{"formula": "slab model of the orthorhombic Pca21 ZrO₂ (101) surface (free-standing, 8 cation layers)", "case": "polar axis c, with 2 × (OH⁻ added on the positive face and H⁺ added on the negative face) per 37 Å² cell", "xc": "r2SCAN+rVV10", "remark": "not checked against measurements; the bare film is only metastable; it may have no barrier to the lower form; sensitive to the arrangement of H; only metastable", "change in ionisation energy from the bare film (from the bulk band edge, mean of both faces) [eV]": -1.23}
{"formula": "unsupported 6-cation-layer Hf₀.₅Zr₀.₅O₂ (100) slab cleaved from the antipolar Pbca phase", "case": "indexed on a 10.0 × 5.2 × 5.1 Å cell, Hf and Zr in alternate planes, with 1 HCl taken up on each face per 27 Å² cell", "xc": "HSE06 on r2SCAN+rVV10 geometries", "remark": "not checked against measurements; the bare film is only metastable; sensitive to the arrangement of H", "change in ionisation energy from the bare film (from the bulk band edge, mean of both faces) [eV]": 0.55}